DFT results

Within r2SCAN on HSE06 geometries, Na on Zn's site next to S on O's site in wurtzite ZnO (P63mc) (charge 0, spin 1/2, about C3v symmetry, nucleus: Zn with 4 O at 1.96 to 1.98 Å, 4.58 Å from the atom with the most spin, mean of 6 alike) (remark: this charge is never the stable one) is found to have a quadrupole coupling constant of ⁶⁷Zn of 3.07 MHz and an atomic spin population (Voronoi partitioning) of 0.003 electrons.

Within PBEsol on HSE06 geometries, Mg on Zn's site next to W on In's site in InGaZnO4 (P2/m) (Ga and Zn ordered in rows, charge +2, spin 1/2, on the In site with 6 O at a mean 2.19 Å, about C1 symmetry, nucleus: Zn with 4 O at 1.96 to 2.06 Å, 3.57 Å from the atom with the most spin) (remark: sensitive to the k-mesh) is found to have a quadrupole coupling constant of ⁶⁷Zn of 9.26 MHz and an atomic spin population (Voronoi partitioning) of 0.002 electrons.

Zn at the Ga position next to In at the Ga position in monoclinic gallia (charge 0, spin 1/2, on the Ga site with 4 O at a mean 1.84 Å and the Ga site with 6 O at a mean 2.00 Å, about Cs symmetry, nucleus: Zn with 4 O at 1.88 to 2.02 Å, part of the defect, 2.02 Å from the atom with the most spin) was studied in r2SCAN on HSE06 geometries, where its quadrupole coupling constant of ⁶⁷Zn equals 26.7 MHz and its atomic spin population (Voronoi partitioning) equals 0.042 electrons.